At the ωB97M-V/SMD//B3LYP-D4 with no outer waters level, aqueous [As(C6H4O2)(OH)] (trigonal pyramidal, singlet, ligand bound by 2 phenolic O; ligand, in any protonation state: catecholate) shows a Wiberg bond order from As to the ligand's phenolic O of 0.73 and a Wiberg bond order from As to hydroxide of 0.82.